1. Sn<sub>2</sub>Pb<sub>2</sub>Ge<sub>4</sub>SeS<sub>7</sub> (No. 8): PET-OMat-S (machine-learned potential) (remark: doubtful: it includes the strain energy of another functional's geometry) energy of mixing ΔE<sub>mix</sub> (reference states: SnPbGe<sub>2</sub>Se<sub>4</sub> and SnPbGe<sub>2</sub>S<sub>4</sub>, both in space group Pm) 6.954 meV/atom
2. SnPbGe2Se3S (Cm): LDA (remark: doubtful: it includes the strain energy of another functional's geometry) energy of mixing ΔE<sub>mix</sub> (reference states: SnPbGe<sub>2</sub>Se<sub>4</sub> and SnPbGe<sub>2</sub>S<sub>4</sub>, both in space group Pm) 11.85 meV/atom